AM05 gives β-Si<sub>3</sub>N<sub>4</sub> a theoretical maximum gap around the Fermi energy of 4.037 eV and a theoretical electronic gap between occupied and empty levels of 4.037 eV. Measurements on Si3N4 (amorphous) find a band gap of 5.0 eV (stoichiometric).